Within PBE, B₃NP₂ [P3m1] (under uniaxial strain of +0.75% in the [112̄0] direction) is found to have a mean electron effective mass of 0.29 m_e. Within PBEsol, Zn₂InAl₃O₈ (zinc indium aluminum oxide) [Cm] is found to have a mean electron effective mass of 0.29 m_e.